First-principles data

formula & space group & functional & result \\
\hline
Sc6CrTe2 & P-62m & DFT-r2SCAN & tellurium 5p occupation number per atom 4.6; DOS-weighted average of E − EF over occupied Te 5p states -4.70 eV \\
AcTeF & P-6m2 & r²SCAN+rVV10 & calculated smallest valence-to-conduction band separation at the same k-point 1.42 eV; calculated band gap with SOC 1.13 eV \\
Ti2Fe2IrPdAl2 & P-4m2 & DFT-r2SCAN & V/N 13.5 Å³ per atom \\
Sc3NiZn2 & P4/mmm & DFT-r2SCAN & ΔEf -0.42 eV/atom \\
SnSbAs2 & Cm & r²SCAN+rVV10 & ΔEf -0.02 eV/atom \\
Cu2ZrSb2O4Se2 & I4/mmm & DFT-r2SCAN & copper 3d occupation number per atom 9.8; DOS-weighted average of E − EF over occupied Cu 3d states -2.57 eV; zirconium 4d occupation number per atom 1.7; DOS-weighted average of E − EF over occupied Zr 4d states -6.38 eV; antimony 5s occupation number per atom 1.8; DOS-weighted average of E − EF over occupied Sb 5s states -8.54 eV \\
CaRhZnSi2 & I-4m2 & DFT-r2SCAN & imaginary part of the interband dielectric function at 3 eV 12; imaginary part of the interband dielectric function at 5 eV 7.0 \\
La3Pd2Sn4 & C2/m & DFT-r2SCAN & Bader partial charge averaged over La sites 1.45 e; Bader partial charge averaged over Pd sites -0.85 e; Bader partial charge averaged over Sn sites -0.66 e \\
YHf2Zn6 & P6/mmm & DFT-r2SCAN & electric field gradient (EFG) Vzz at yttrium nuclei -1.83 ×10²¹ V/m²; quadrupole asymmetry parameter for yttrium 0.00; electric field gradient (EFG) Vzz at hafnium nuclei -27.4 ×10²¹ V/m²; quadrupole asymmetry parameter for hafnium 0.00; magnitude of the Hf quadrupole coupling constant 2236 MHz; frequency of the uppermost Hf NQR line 479 MHz \\
NbRh2 & Pnma & DFT-r2SCAN & electric field gradient (EFG) Vzz at niobium nuclei -3.13 ×10²¹ V/m²; quadrupole asymmetry parameter for niobium 0.66; magnitude of the Nb quadrupole coupling constant 24.2 MHz; frequency of the uppermost Nb NQR line 3.89 MHz \\
Rb3NaU2S6 & C2/m & r²SCAN+rVV10 & first-neighbor distance r(U–S) 2.72 Å; first-neighbor distance r(Na–S) 2.92 Å; first-neighbor distance r(Rb–S) 3.21 Å \\
Rh6ZnP4 & P-6m2 & DFT-r2SCAN & absorptive part ε2 of the interband dielectric function averaged from 800 to 2500 nm 26 \\
NaUS3 & P21/m & r²SCAN+rVV10 & V/N 26.1 Å³ per atom \\
ScAl2Ge2 & P-3m1 & DFT-r2SCAN & G 38.7 GPa; Young's modulus of elasticity 100 GPa; Poisson's ratio ν 0.29; density ρ 4.23 g/cc; bulk modulus 81.4 GPa; universal anisotropy 0.92 \\
Zn3GaRhO6 & R3m & DFT-r2SCAN & Bader partial charge averaged over Zn sites 1.30 e; Bader partial charge averaged over Ga sites 1.99 e; Bader partial charge averaged over Rh sites 1.35 e; Bader partial charge averaged over O sites -1.21 e \\
Sc2SnC MAX phase & - & DFT-r2SCAN & 11 component of the elastic stiffness tensor in Voigt notation 201 GPa; 12 component of the elastic stiffness tensor in Voigt notation 60.3 GPa; 13 component of the elastic stiffness tensor in Voigt notation 46.0 GPa; 33 component of the elastic stiffness tensor in Voigt notation 199 GPa; 44 component of the elastic stiffness tensor in Voigt notation 62.1 GPa \\